First-principles data

Crystal; Symmetry; System; Theory; Remark; Result
V_O in amorphous In-Ga-O (In:Ga = 1:2 at. ratio); -; sample size 32 (sites that can act as electron traps), Fermi level at EC; HSE06 (relaxed in HSE06); "a learned potential made the glass; not checked against measurements"; "share of sites whose stable charge is 0 56 %; share of sites whose stable charge is +2 44 %"
reaction dmap* + N2H4* → Hdmap* + NH2NH* on Ni(111); -; Hdmap: 1-dimethylamino-2-propanol, dmap: 1-dimethylamino-2-propoxide; r2SCAN+rVV10//rev-vdW-DF2; "the same calculation in rev-vdW-DF2 missed its lab check; the saddle is only one stage's, and another may be higher; DFT didn't follow the whole path"; activation barrier from the separately adsorbed reactants 0.99 eV
adsorbate-free Cu(111); -; "surface Cu atom (bonded to 9 Cu, and to F of the adsorbate; 0.1 Å above the adsorbate-free surface's top heavy atom; one of 6 alike) beside intact adsorbed IF5, areal coverage of 1.14 per square nanometer"; RPBE ΔSCF on r2SCAN+rVV10 geometries; "its lab check passed, but had no case like this; partly dissociated, with a bond stretched by over 18%"; "core-level Cu 2p3/2 binding energy (from the Fermi level, calibrated to one measured line) 932.40 eV; core-level Cu 2p3/2 binding-energy shift (relative to the substrate's own line) -0.41 eV"
Ti(NH3)Br3(ad) → Ti(HBr)(NH2)Br2(ad) on TiN(100) (N/Ti-terminated); -; -; rev-vdW-DF2; "this method missed its lab check; further bonds break past the saddle"; activation barrier from the adsorbed reactant 1.84 eV
4H-SiC; P63mc, no. 186; B dopant on a C site (BC), 2a site, 4-fold coordinated by Si, average neighbour distance 1.89 Å, with elemental reservoirs; hybrid DFT (HSE06); not checked against measurements; "formation energy with Fermi level in mid gap 1.73 eV; most stable charge with Fermi level in mid gap -1 e; formation energy with Fermi level at valence band top (charge +1) 2.55 eV; formation energy with Fermi level at valence band top (charge 0) 2.70 eV; formation energy with Fermi level at valence band top (charge -1) 3.30 eV"
scission of the Si-N bond of Si(NHSiH3)(OH)2-NHSiH3 (a Si3N4 model cluster) by HF2⁻ in aqueous solution; -; extra explicit waters: 3, etchant: 1 M, mechanism: associative; r2SCAN-D4/SMD//B3LYP-D4; this method missed its lab check; "Gibbs energy of the reactant complex relative to the separated reactants (25 °C) 4.7 kJ/mol; Gibbs energy of the first transition state relative to the separated reactants (Si-F forms, 25 °C) 48.5 kJ/mol; Gibbs energy of the intermediate relative to the separated reactants (adduct, 25 °C) -2.7 kJ/mol; Gibbs energy of the second transition state relative to the separated reactants (Si-N breaks, 25 °C) 1.0 kJ/mol; Gibbs energy of the product complex relative to the separated reactants (25 °C) -23.6 kJ/mol"
gas-phase dissociation SeH(NMe2) → Se(NMe2) + H; -; -; ωB97M-V//ωB97X-D3(BJ); not checked against measurements; bond dissociation energy at 0 K 2.72 eV
non-crystalline Ga-Zn oxide of metal composition Ga:Zn = 1:5; -; "O atom (neighbours Zn at 1.87 Å (which has 4 O), Zn at 1.88 Å (3 O), Zn at 1.94 Å (4 O); 2.78 Å from the defect) at interstitial H (charge -1; as H on metal; nearest metals Zn at 1.6 Å, Zn at 1.8 Å, Zn at 1.9 Å, Zn at 3.3 Å and Zn at 3.4 Å)"; HSE06 ΔSCF on r2SCAN geometries; "not checked against measurements; a learned potential made the glass; usually not the lowest form at this charge; without the cell's charged background, about 0.2 eV higher per unit of positive charge"; core-level O 1s binding-energy shift (relative to its element's mean in the defect-free film) -0.56 eV